{"formula": "Sr2Ca4TeSe5", "sg": "No. 5", "case": "shear strain of +3.38% between the [100] and [010] directions", "xc": "DFT-LDA", "calculated band gap Eg [eV]": 1.74}
{"formula": "MgCdZn2O4", "sg": "No. 121", "xc": "DFT-LDA", "calculated direct band gap [eV]": 0.802}
{"formula": "Au3ZnGa2", "sg": "P4/mmm", "xc": "MACE-MPA-0 (machine-learned potential)", "frequency of the lowest Γ-point optical mode (negative values denote imaginary frequencies) [cm^-1]": 19.92}
{"formula": "MoCuAl4", "sg": "I4/mmm", "case": "on the lattice of TiCuAl4", "xc": "DFT (r2SCAN)", "electrical resistivity at 300 K [μΩ-cm]": 12.0}
{"formula": "Rb4CdP2", "sg": "R-3m", "xc": "hybrid DFT (HSE06)", "remark": "without LO-TO splitting", "highest optical phonon frequency at Γ [cm^-1]": 339}
{"formula": "LiPd2Ni9", "sg": "No. 164", "case": "using the LiPd2Cu9 cell parameters", "xc": "DFT (PBEsol)", "D(E) averaged from about 0.4 eV below to about 0.4 eV above EF [states/eV per atom]": 1.417, "spin polarisation near the Fermi level [%]": -60.54, "maximum spin magnetic moment on a single atom [μB]": 0.646}
{"formula": "CsK3H4", "sg": "No. 139", "xc": "WC", "calculated direct band gap [eV]": 2.437}
{"formula": "2H-BaNiO3", "case": "-3% strain applied along the [0001] axis", "xc": "DFT (r2SCAN)", "remark": "without LO-TO splitting", "highest optical phonon frequency at Γ [cm^-1]": 677}